When the reaction RuO4* → RuO3* + O* on Ru(0001) precovered with 7.9 CO per nm² (1.02 nm² cell) is calculated with harmonic transition-state theory on RPBE//rev-vdW-DF2 (remark: a bond is so stretched that an adsorbate may be little more than its pieces; an adsorbed state may be short-lived; it may split as it lands; a ligand has nearly left the adsorbed molecule), the log10 of the forward rate constant in s⁻¹ at 200 °C is 13.0, the log10 of the forward rate constant in s⁻¹ at 300 °C is 13.1 and the log10 of the forward rate constant in s⁻¹ at 400 °C is 13.1.
We ran harmonic transition-state theory on optB88-vdW//rev-vdW-DF2 on hfac* + H2O* → Hhfac* + OH* on Rh(111) (Hhfac: hexafluoroacetylacetone (enol), hfac: hexafluoroacetylacetonate) (remark: the same calculation in rev-vdW-DF2 missed its lab check on barriers; the saddle is mainly another motion than the bond's breaking) and found that its log10 of the forward rate constant in site⁻¹ s⁻¹ at 200 °C and unit coverages is 9.4, its log10 of the forward rate constant in site⁻¹ s⁻¹ at 300 °C and unit coverages is 9.6, its log10 of the forward rate constant in site⁻¹ s⁻¹ at 400 °C and unit coverages is 9.8 and its log₁₀(k_−1/s⁻¹), reverse step, per site with θ = 1 for each reacting adsorbate, T = 300 °C is 11.8.
When SiHN(C(CH3)(NCH3))(CH3)* → Me-amd* + SiH* on the Si-terminated CoSi2(111) surface (Me-amd: N,N'-dimethylacetamidinate) is calculated with harmonic transition-state theory on rev-vdW-DF2 (remark: this method missed its lab check on barriers), the log10 of the forward rate constant in s⁻¹ at 200 °C is 1.6, the log10 of the forward rate constant in s⁻¹ at 300 °C is 3.6, the log10 of the forward rate constant in s⁻¹ at 400 °C is 5.0 and the log₁₀(k_−1/s⁻¹), reverse step, per site with θ = 1 for each reacting adsorbate, T = 300 °C is 3.6.
We ran harmonic transition-state theory on rev-vdW-DF2 on the bond-breaking step that turns adsorbed CH2NH into adsorbed CH2N plus hydrogen adatom on Al/Rh-terminated RhAl(110) (remark: this method missed its lab check on barriers) and found that its log10 of the forward rate constant in s⁻¹ at 200 °C is 6.2, its log10 of the forward rate constant in s⁻¹ at 300 °C is 7.5, its log10 of the forward rate constant in s⁻¹ at 400 °C is 8.4, its log₁₀(k_−1/s⁻¹), reverse step, per site with θ = 1 for each reacting adsorbate, T = 300 °C is 2.8 and its log10 of the reaction probability per gas-surface collision at 300 °C is 0.0.
When the reaction Ir(CH2CHCHCH2)(Cp)* → Ir(cyclo[CCHCHCHCH])(CH2CHCHCH2)* + H* on Ir(111) is calculated with harmonic transition-state theory on RPBE//rev-vdW-DF2 (remark: the reactant is unbound in this method, so this means little), the log10 of the forward rate constant in s⁻¹ at 200 °C is 7.9, the log10 of the forward rate constant in s⁻¹ at 300 °C is 8.9 and the log10 of the forward rate constant in s⁻¹ at 400 °C is 9.7.
When *HCO → *CH + *O over W(110) is calculated with harmonic transition-state theory on optB88-vdW//rev-vdW-DF2 (remark: the same calculation in rev-vdW-DF2 missed its lab check on barriers), the log10 of the forward rate constant in s⁻¹ at 200 °C is 11.8, the log10 of the forward rate constant in s⁻¹ at 300 °C is 12.1, the log10 of the forward rate constant in s⁻¹ at 400 °C is 12.3 and the log₁₀(k_−1/s⁻¹), reverse step, per site with θ = 1 for each reacting adsorbate, T = 300 °C is -5.7.
We ran harmonic transition-state theory on r2SCAN+rVV10//rev-vdW-DF2 on the reaction MoO(OH)Cl2* → MoOCl2* + OH* on Mo(110) (remark: the same calculation in rev-vdW-DF2 missed its lab check on barriers; the saddle has no imaginary mode on a rigid slab; further bonds break past the saddle) and found that its log10 of the forward rate constant in s⁻¹ at 200 °C is 7.0, its log10 of the forward rate constant in s⁻¹ at 300 °C is 8.0, its log10 of the forward rate constant in s⁻¹ at 400 °C is 8.8 and its log₁₀(k_−1/s⁻¹), reverse step, per site with θ = 1 for each reacting adsorbate, T = 300 °C is 5.9.
When the reaction HCl* + O* → OH* + Cl* on Al-terminated Al3Ti(110) is calculated with harmonic transition-state theory on rev-vdW-DF2 (remark: this method missed its lab check on barriers; a lower minimum lies just before the saddle; no saddle was found on the path), the log10 of the forward rate constant in site⁻¹ s⁻¹ at 200 °C and unit coverages is 13.0, the log10 of the forward rate constant in site⁻¹ s⁻¹ at 300 °C and unit coverages is 13.1 and the log10 of the forward rate constant in site⁻¹ s⁻¹ at 400 °C and unit coverages is 13.1.
When the reaction Mo(N(CH3)2)4* → Mo(CH3NCH2)(N(CH3)2)3* + H* on Si-terminated tetragonal MoSi2(112) precovered with 15.7 Si per nm² (periodic surface cell of 1.65 square nanometres) is calculated with harmonic transition-state theory on rev-vdW-DF2 (remark: this method missed its lab check on clean surfaces' barriers; the surface itself rearranges; the layer rearranges into a lower form than its reference; an adsorbed state may be short-lived; the barrier may be too high, as the path starts above the reactants' lowest state; the search may have missed a lower arrangement of the layer; the layer is metastable; may be too fast, as any rise to the separated fragments isn't counted), the log10 of the forward rate constant in s⁻¹ at 200 °C is 0.4, the log10 of the forward rate constant in s⁻¹ at 300 °C is 2.6 and the log10 of the forward rate constant in s⁻¹ at 400 °C is 4.1.
We ran harmonic transition-state theory on optB88-vdW//rev-vdW-DF2 on CH3C(CH3)O* → CH3CCH3* + O* on C49 TiSi2(021) (Si-terminated, a < c < b setting) (remark: the same calculation in rev-vdW-DF2 missed its lab check on barriers; the surface itself rearranges) and found that its log10 of the forward rate constant in s⁻¹ at 200 °C is 8.7, its log10 of the forward rate constant in s⁻¹ at 300 °C is 9.6 and its log10 of the forward rate constant in s⁻¹ at 400 °C is 10.2.
When the reaction Al(C2H5)(Cp)* → Al(C2H5)* + (Cp)* on Al-terminated RuAl(100) is calculated with harmonic transition-state theory on RPBE//rev-vdW-DF2 (remark: the barrier may be too low, as DFT didn't follow the whole path), the log10 of the forward rate constant in s⁻¹ at 200 °C is 4.4, the log10 of the forward rate constant in s⁻¹ at 300 °C is 6.0, the log10 of the forward rate constant in s⁻¹ at 400 °C is 7.1 and the log₁₀(k_−1/s⁻¹), reverse step, per site with θ = 1 for each reacting adsorbate, T = 300 °C is 4.9.
When the reaction NiCp2* → Ni(cyclo[CCHCHCHCH])(Cp)* + H* on Ni/Si-terminated NiSi(111) precovered with 2.6 H per nm² (1.54 nm² cell) is calculated with harmonic transition-state theory on r2SCAN+rVV10//rev-vdW-DF2 (remark: the same calculation in rev-vdW-DF2 missed its lab check on clean surfaces' barriers; may be too fast, as any rise to the separated fragments isn't counted), the log10 of the forward rate constant in s⁻¹ at 200 °C is 6.0, the log10 of the forward rate constant in s⁻¹ at 300 °C is 7.4 and the log10 of the forward rate constant in s⁻¹ at 400 °C is 8.4.
We ran harmonic transition-state theory on optB88-vdW//rev-vdW-DF2 on the fragmentation of a C6 chain adsorbed on Si-terminated NbSi2(10-12) into surface-bound CCCC and C2 (chain-C6: a chain of bare carbon atoms) (remark: the same calculation in rev-vdW-DF2 missed its lab check on barriers) and found that its log10 of the forward rate constant in s⁻¹ at 200 °C is 3.8, its log10 of the forward rate constant in s⁻¹ at 300 °C is 5.6, its log10 of the forward rate constant in s⁻¹ at 400 °C is 6.8 and its log₁₀(k_−1/s⁻¹), reverse step, per site with θ = 1 for each reacting adsorbate, T = 300 °C is 4.9.
We ran harmonic transition-state theory on rev-vdW-DF2 on the surface reaction Ta(NH3)I(a) → Ta(NH3)(a) + I(a) on the N termination of ε-TaN(10-11) (remark: this method missed its lab check on barriers) and found that its log10 of the forward rate constant in s⁻¹ at 200 °C is 9.9, its log10 of the forward rate constant in s⁻¹ at 300 °C is 10.3, its log10 of the forward rate constant in s⁻¹ at 400 °C is 10.6 and its log₁₀(k_−1/s⁻¹), reverse step, per site with θ = 1 for each reacting adsorbate, T = 300 °C is 10.1.
When the reaction Al(CH3CH(CH2)CH3)3Cl* → Al(CH3CH(CH2)CH3)2Cl* + CH3CH(CH2)CH3* on Al-terminated θ-CuAl2(001) is calculated with harmonic transition-state theory on RPBE//rev-vdW-DF2 (remark: only an estimate, as no saddle converged), the log10 of the forward rate constant in s⁻¹ at 200 °C is 10.7, the log10 of the forward rate constant in s⁻¹ at 300 °C is 11.2, the log10 of the forward rate constant in s⁻¹ at 400 °C is 11.6 and the log₁₀(k_−1/s⁻¹), reverse step, per site with θ = 1 for each reacting adsorbate, T = 300 °C is 6.0.
When the surface step RuCl2(CO)3(ads) → RuCl2(CO)2(ads) + CO(ads) on CsCl-structured RuSi(110) with mixed Ru/Si termination is calculated with harmonic transition-state theory on RPBE//rev-vdW-DF2, the log10 of the forward rate constant in s⁻¹ at 200 °C is 8.8, the log10 of the forward rate constant in s⁻¹ at 300 °C is 9.5, the log10 of the forward rate constant in s⁻¹ at 400 °C is 9.9, the log₁₀(k_−1/s⁻¹), reverse step, per site with θ = 1 for each reacting adsorbate, T = 300 °C is 2.7 and the log10 of the reaction probability per gas-surface collision at 300 °C is 0.0.